Calculated properties

We ran DFT-r2SCAN on Si on Hf's site next to Sn on Hf's site in monoclinic HfO2 (P21/c) (in its lowest form at each charge) (remark: not checked against measurements) and found that its relaxation volume (charge -2, Fermi level at the valence band top) is 15.3 Å³, its relaxation volume (charge -2, Fermi level at the conduction band bottom) is 13.6 Å³, its slope of the formation energy with tensile biaxial strain in the (001) plane (charge -2, Fermi level at the valence band top) is -201 meV/% and its slope of the formation energy with tensile strain under uniaxial stress along [100] (charge -2, Fermi level at the valence band top) is -227 meV/%.